Simulation summary

crystal & case & theory & remark & result \\
\hline
bare W(110) & reaction HfCp(NMe2)3 → C11H22HfN3* + H* (by C-H scission; HfCp(NMe2)3 = (cyclopentadienyl)tris(dimethylamido)hafnium) at a full inhibitor layer of 2,2,6,6-tetramethyl-3,5-heptanedione (enol) (bound by Hthd → C11H19O2* + ½ H2; 1.3 per nm²), less one molecule per cell,, 1.48 nm² cell & r2SCAN+rVV10 & - & reacting C-H distance at the transition state 1.48 Å; reacting H-W distance at the transition state 1.82 Å; reacting C-W distance at the transition state 2.43 Å \\
bare Ru(0001) & reaction Ru(tmm)(CO)3 → C7H5O3Ru* + H* (by C-H scission; Ru(tmm)(CO)3 = tricarbonyl(trimethylenemethane)ruthenium) at a full inhibitor layer of isopropanol (bound by iPrOH → C3H7O* + ½ H2; 3.8 per nm²), 1.57 nm² cell & r2SCAN+rVV10 & - & reacting C-H distance at the transition state 1.51 Å; reacting H-Ru distance at the transition state 1.66 Å; reacting C-Ru distance at the transition state 2.19 Å \\
bare (111) face of copper & reaction Hf(NMe2)4 → C8H23HfN4* + H* (by C-H scission; Hf(NMe2)4 = tetrakis(dimethylamido)hafnium) at a full inhibitor layer of hexafluoroacetylacetone (enol) (bound by Hhfac → C5HO2F6* + ½ H2; 2.7 per nm²), less one molecule per cell,, surface cell area 1.48 nm² & r2SCAN+rVV10 & an unconfirmed saddle; the inhibitors move aside, over an unknown barrier & reacting C-H distance at the transition state 1.63 Å; reacting H-Cu distance at the transition state 1.85 Å; reacting C-Cu distance at the transition state 2.98 Å \\